When monoclinic Mg2ZnO3 (space group C2/c) is calculated with DFT-HSE06, the calculated E_g is 4.38 eV.